DFT results

MgYbF4 (C2/c) by r²SCAN -> energy of formation -3.89 eV per atom
L12 LuAl3 (Pm-3m) by r²SCAN -> energy of formation -0.45 eV per atom